According to PBEsol ΔSCF on r²SCAN geometries, the N–N complex (N_{O}–N_{O}) in anatase (titania) (charge +2, atom: N with 1 N at 1.24 Å and 3 Ti at 1.99 to 2.73 Å, part of the defect) (remark: such values missed their lab check) has a core-level N 1s binding-energy shift (relative to N on O's site at charge -1) of 3.98 eV.
At the HSE06 on r²SCAN geometries level, an O atom (bonded to 4 Zn; 3.34 Å from the defect) at an O vacancy (charge 0; the missing O was bonded to 1 In and 3 Zn; nearest metals In at 1.5 Å, Zn at 1.7 Å, Zn at 2.4 Å, Zn at 2.4 Å and In at 3.4 Å) in amorphous oxide of In and Zn in the atomic ratio 1:1 (remark: such values missed their lab check; a learned potential made the glass) shows a quadrupole coupling C_Q of ¹⁷O of 2.67 MHz.
At the r²SCAN+rVV10 level, ZnEt2 adsorbed on diamond(100)-(2×1), with one H on each dimer atom (coverage 0.99 per nm², intact) shows a shortest nonbonded distance from adsorbate Zn to surface H of 2.87 Å.
At the LAK on r²SCAN geometries level, an H atom (of a hydroxyl; nearest O at 1.039 and 1.45 Å; its O has Ga at 1.84 Å (which has 4 O), Zn at 1.93 Å (4 O)) at interstitial H (charge -1; as a hydroxyl; nearest metals Ga at 2.2 Å, Zn at 2.2 Å, Ga at 2.5 Å, Zn at 2.6 Å and In at 3.1 Å) in amorphous oxide with a metal composition of In:Ga:Zn = 4:2:3 (remark: such values missed their lab check, which had only other elements; a learned potential made the glass; metals trap two of the electrons, and in HSE06 such forms are almost never as stable as charge +1; includes a lasting rearrangement of the glass) shows a quadrupole coupling C_Q of ²H of 0.111 MHz and a field-gradient asymmetry η of 0.21.
According to rev-vdW-DF2, AlCpI adsorbed on Al/Sc-terminated Al3Sc(111) has a shortest bond from adsorbate Al to surface Al of 2.74 Å, a shortest bond from adsorbate Al to surface Sc of 2.99 Å, a shortest bond from adsorbate I to surface Sc of 2.98 Å, a shortest bond from adsorbate I to surface Al of 3.07 Å, a longest Al-C bond length within the adsorbate of 2.41 Å and a longest C-C bond length within the adsorbate of 1.44 Å.
According to r²SCAN+rVV10, a wurtzite-phase ZnO (0001) layer between two grounded N-terminated TaN (111) contacts (film thickness 8 cation planes, misfit strain taken up by rock-salt TaN, sharp interfaces, no domain walls, P directed away from the interface at plane 1) (remark: not checked against measurements; an electrode reconstructed) has a mean cation Bader charge in cation plane 1 of 1.26 e, a mean cation Bader charge in cation plane 2 of 1.26 e, a mean cation Bader charge in cation plane 3 of 1.26 e, a mean cation Bader charge in cation plane 4 of 1.26 e, a mean cation Bader charge in cation plane 5 of 1.27 e and a mean cation Bader charge in cation plane 6 of 1.27 e.
At the transition-state theory on r²SCAN+rVV10 level, the reaction [C5H7O2]* + Mo(PhEt)2 → [C5H7O2]Mo(PhEt)* + PhEt (Mo(PhEt)2 = bis(ethylbenzene)molybdenum) at a full inhibitor layer of acetylacetone (enol) (bound by Hacac + OH* → C5H7O2* + H2O; 3.6 per nm²) on amorphous Al2O3 with 7.2 OH per 100 Å² of surface (1.11 nm² periodic slab, gas held at 10 Pa) (remark: not checked against measurements; crowded by its periodic images; from a constrained structure, not a true saddle; one patch of a glass that a learned potential made; the slab has a lower form; the top may be a constrained point on the way into the layer; the true top may be higher; with estimated vibrations) shows a Arrhenius activation energy of the reaction from the adsorbed state (250 °C) of 2.45 eV, a log10 of the prefactor of the reaction from the adsorbed state in s⁻¹ (250 °C) of 12.2 and a log10 of the rate constant of the reaction from the adsorbed state in s⁻¹ (250 °C) of -11.4.
At the r²SCAN ΔSCF level, a Ti atom (bonded to 6 N at 1.74 to 2.55 Å; bonded to the added N; 0.3 Å outside the electrode's outer plane) at N on O's site (2.1 Å into the amorphous HfO2 from the electrode's outer plane) in a stack of TiN(001)–amorphous HfO2–TiN(001) junction with O added at an areal density of 5.2 nm⁻² (remark: atoms' shifts narrowly missed their lab check; one small model of the interface; the stack has a lower, rebuilt form) shows a core-level Ti 2p binding-energy shift (relative to the same atom without the defect) of -0.77 eV.
According to HSE06-D3(BJ)//r²SCAN+rVV10 with a ωB97M-V cluster correction, the etch step (*O)2Si(OH)2 + H3PO4(g) → (*O)Si(OH)2(OPO(OH)2) + *OH (H3PO4 breaking the Si-O back bond) on α-quartz SiO2(0001) with 9.7 geminal silanols per nm² (1.44 nm² cell) (remark: not checked against measurements) has an adsorption energy before reaction (negative if bound) of -1.00 eV and a reaction energy (from the separated reactants to the product) of 0.11 eV.
At the LC-ωPBE-D3(BJ)/SMD//B3LYP-D4 level, aqueous-phase silicon–nitrogen bond hydrolysis assisted by H3PO4 in silicon nitride modeled as the Si(NH2)2F-N(SiH3)2 cluster (associative alternative to the lowest reaction path identified, at 1 M etchant with 3 more explicit waters) (remark: this method missed its lab check; ωB97M-V's Si-N barriers are far below those from measured etch rates) shows a Gibbs energy barrier at 25 °C (largest rise from the reactants or any minimum reached first) of 46.0 kJ/mol.
According to r²SCAN+rVV10, AlCl3 adsorbed on a full inhibitor layer of (dimethylamino)trimethylsilane (bound by SiMe3(NMe2) → SiC5H14N* + ½ H2; 2.0 per nm²) on bare W(110) (1.48 nm² cell) has a shortest distance from the molecule's Cl to the surface's W of 2.57 Å, a shortest distance from the molecule's Al to an inhibitor's C of 1.95 Å, a height of the precursor's Al above the undisturbed layer's top heavy atom of -0.8 Å and a net Bader charge of the adsorbed molecule of -0.06 e.
According to DFT (r2SCAN), a Nb-on-Si antisite defect in NbSi2 (niobium disilicide) in P6222 has a relaxation volume (243-site supercell) of 8.6 Å³, a distance from the defect atom to the nearest Si atom of 2.66 Å, a displacement of the Nb defect atom from the center of its site of 0.12 Å and a Bader charge of the Nb defect atom of 0.70 e.